Simulation summary

Task: estimate the r²SCAN result for a Zn atom (bonded to 4 O; to 5 O without the defect; 3.00 Å from the defect) at interstitial H (charge -1; as H on metal; nearest metals Zn at 1.6 Å, In at 1.8 Å, Zn at 3.0 Å, Ga at 3.2 Å and In at 3.3 Å) in melt-quenched amorphous InGaZnO₄ (quench rate 270 K/ps) (remark: such values missed their lab check; a learned potential made the glass; usually not the lowest form at this charge; includes a lasting rearrangement of the glass).
Answer: nuclear quadrupole coupling constant C_Q of ⁶⁷Zn 35.3 MHz and quadrupole asymmetry parameter η 0.40